Within r²SCAN+rVV10, C9H6FNO3S in P-1 is found to have an energy separation between the two highest valence bands of 0.17 eV.

Within r²SCAN+rVV10, ordered Cs0.5Rb0.5H in P4/mmm is found to have an energy separation between the two highest valence bands of 0.21 eV.

Within r²SCAN+rVV10, C4H8AgNO3S2 in P21/c is found to have an energy separation between the two highest valence bands of 0.00 eV.

LaInTeO6 in P-31c was studied in DFT (r2SCAN), where its energy separation between the two highest valence bands equals 0.00 eV.

K2InSi4O10(OH) in P21/m was studied in DFT (r2SCAN), where its energy separation between the two highest valence bands equals 0.00 eV.

Rb2Zn3(P2O7)2 in P21 was studied in DFT (r2SCAN), where its energy separation between the two highest valence bands equals 0.00 eV.

Within r²SCAN+rVV10, AgHg2AlTe4 in I-42m is found to have an energy separation between the two highest valence bands of 0.00 eV.

Within r²SCAN+rVV10, Tl(H2S)(SH) in P-1 is found to have an energy separation between the two highest valence bands of 0.54 eV.